Computed values

According to DFT-r2SCAN, O_i in the interfacial region of Al2O3 on Ge(001) (0.5 Å into the Ge from interface 2, the lower (001) face of Ge against Al2O3, bonded to 3 Ge at charge 0, bonded to 1 Al + 2 Ge at charge -2) (remark: one site in one model; shallow levels aren't counted) has a single stable charge state over the full range of E_F in the Ge gap of 0.00 e.